Simulation summary

| Formula | Symmetry | Method | Result | lab value |
|---|---|---|---|---|
| Al2 Mg1 Pt2 | P-3m1 | r2SCAN meta-GGA | theoretical density 9.36 g cm⁻³; ΔE vs. competing phases 35 meV/atom; E_coh per atom 5.03 eV per atom; DOS at EF 0.31 per eV per atom | - |
| Hf1 K2 Mg1 Te4 | P2/m | r2SCAN+rVV10 | theoretical density 5.14 g cm⁻³; ΔE vs. competing phases 4 meV/atom; E_coh per atom 3.68 eV per atom | - |
| Cs2Sr3Ti4O11F2 | Amm2 | r2SCAN+rVV10 | theoretical density 5.18 g cm⁻³; ΔE vs. competing phases 17 meV/atom; E_coh per atom 6.12 eV per atom | - |
| B1 C1 La2 | C2/m | r2SCAN meta-GGA | theoretical density 5.16 g cm⁻³; ΔE vs. competing phases -40 meV/atom; E_coh per atom 5.83 eV per atom; DOS at EF 0.69 per eV per atom | - |
| C1 Se1 Th2 | R-3m | r2SCAN+rVV10 | theoretical density 10.18 g cm⁻³; ΔE vs. competing phases -120 meV/atom; E_coh per atom 7.06 eV per atom; DOS at EF 0.19 per eV per atom | - |
| Ba3 Hf2 Nb1 O12 Ta1 | Cmme | HSE06 hybrid DFT | theoretical density 7.51 g cm⁻³; ΔE vs. competing phases 24 meV/atom | - |
| Ga1 N4 V1 Zn2 | Pbca | r2SCAN meta-GGA | theoretical density 5.50 g cm⁻³; ΔE vs. competing phases 38 meV/atom; E_coh per atom 4.27 eV per atom | - |
| Be4ZrN4 | C2/c | r2SCAN meta-GGA | theoretical density 3.89 g cm⁻³; ΔE vs. competing phases 112 meV/atom; E_coh per atom 5.71 eV per atom | - |
| Hf9 O21 Sn1 Ti1 | P-1 | r2SCAN meta-GGA | theoretical density 9.31 g cm⁻³; ΔE vs. competing phases 29 meV/atom; E_coh per atom 7.48 eV per atom | - |
| Cu1 Ga1 Ge2 P4 | I-4 | r2SCAN+rVV10 | theoretical density 4.35 g cm⁻³; ΔE vs. competing phases -13 meV/atom; E_coh per atom 3.93 eV per atom | - |
| TiB4O2N4 | P3 | r2SCAN meta-GGA | theoretical density 2.67 g cm⁻³; ΔE vs. competing phases 53 meV/atom; E_coh per atom 6.79 eV per atom | - |
| Cu7 P4 Ta1 | P-43m | r2SCAN meta-GGA | theoretical density 7.31 g cm⁻³; ΔE vs. competing phases 47 meV/atom; E_coh per atom 4.28 eV per atom | - |
| MnRhSb | F-43m | r2SCAN meta-GGA | theoretical density 8.18 g cm⁻³; ΔE vs. competing phases 27 meV/atom; E_coh per atom 4.20 eV per atom; DOS at EF 0.58 per eV per atom | - |
| NaReO4 | I41/a | r2SCAN+rVV10 | theoretical density 5.68 g cm⁻³; ΔE vs. competing phases -192 meV/atom; E_coh per atom 5.42 eV per atom | density 5.24 g/cm³ |
| Hf2AlN MAX phase | P63/mmc | r2SCAN+rVV10 | theoretical density 10.65 g cm⁻³; ΔE vs. competing phases 37 meV/atom; E_coh per atom 6.69 eV per atom; DOS at EF 0.32 per eV per atom | - |
| Li2MgSiTe4 | I-4 | r2SCAN meta-GGA | theoretical density 3.88 g cm⁻³; ΔE vs. competing phases 4 meV/atom; E_coh per atom 3.08 eV per atom | - |